N on O's site in W2O3(PO4)2 in Pnma (site 4c at 0.49 0.25 0.11, in the growth that favours it most) was studied in r2SCAN with HSE06 band edges (remark: further charges may be stable), where its formation energy for EF in the middle of the band gap equals 3.62 eV.